Calculated properties

Task: estimate the r²SCAN result for PdHo2BaO5 in P4/mbm, tetragonal.
Answer: √⟨u_c²⟩ of Ba at 298 K 0.088 angstrom, rms thermal displacement of Ba atoms normal to the c axis at 298 K 0.077 angstrom, √⟨u_c²⟩ of Ho at 298 K 0.065 angstrom, rms thermal displacement of Ho atoms normal to the c axis at 298 K 0.064 angstrom, √⟨u_c²⟩ of Pd at 298 K 0.050 angstrom and rms thermal displacement of Pd atoms normal to the c axis at 298 K 0.061 angstrom

Q: What does r2SCAN + spin-orbit coupling give for electrons in the conduction band of γ-triphosphorus pentanitride?
A: The S (900 K, doping 1e+18 cm⁻³) is -717 uV/K, the S (900 K, doping 1e+19 cm⁻³) is -519 uV/K, the S (900 K, doping 1e+20 cm⁻³) is -321 uV/K and the S (900 K, doping 1e+21 cm⁻³) is -134 uV/K.

Task: estimate the r²SCAN result for Pr2Sn2O7 in Fd-3m.
Answer: highest LO frequency of the IR-active modes 659 1/cm

Task: estimate the r²SCAN result for stillwellite-type barium borophosphate.
Answer: constant-volume specific heat capacity at 298 K 0.472 kJ/(kg K)

Task: estimate the r2SCAN+U result for Cr2Al3Y3O12 in Ia-3d, cubic.
Answer: one-dimensional r.m.s. amplitude of vibration of yttrium atoms at 298 K 0.061 angstrom, one-dimensional r.m.s. amplitude of vibration of aluminum atoms at 298 K 0.058 angstrom, one-dimensional r.m.s. amplitude of vibration of chromium atoms at 298 K 0.054 angstrom and one-dimensional r.m.s. amplitude of vibration of oxygen atoms at 298 K 0.068 angstrom

Task: estimate the r2SCAN+rVV10 result for Cd2Ba2O2TeSe in P3m1, trigonal (300 K).
Answer: lattice thermal conductivity (κl) along [100] 3.3 W m-1 K-1, κL along b 3.3 W m-1 K-1 and κL along c 1.7 W m-1 K-1

Q: What does r²SCAN give for β-stannous fluoride?
A: The largest linear electro-optic coefficient is 1.00 pm/V, the maximum electro-optic figure of merit n³r is 5.90 pm/V and the max. EO figure of merit n³r/εr (εr parallel to the field) is 0.50 pm/V.

Q: What does r²SCAN give for Ni2YGe2 in I4/mmm, tetragonal?
A: The one-dimensional r.m.s. amplitude of vibration of yttrium atoms at 0 K is 0.039 angstrom, the one-dimensional r.m.s. amplitude of vibration of nickel atoms at 0 K is 0.046 angstrom and the one-dimensional r.m.s. amplitude of vibration of germanium atoms at 0 K is 0.040 angstrom.